DFT results

With HSE06 on r2SCAN geometries, we obtain for a Zn atom (bonded to 5 O; 3.88 Å from the defect) at an O vacancy holding two H (charge +2; as one H on metal and a hydroxyl; the missing O was bonded to 2 In and 1 Ga; nearest metals Ga at 1.8 Å, In at 2.1 Å, In at 3.0 Å, Ga at 3.7 Å and Ga at 3.7 Å) in amorphous InGaZnO4 (remark: such values missed their lab check; a learned potential made the glass) a ⁶⁷Zn C_Q of 15.4 MHz.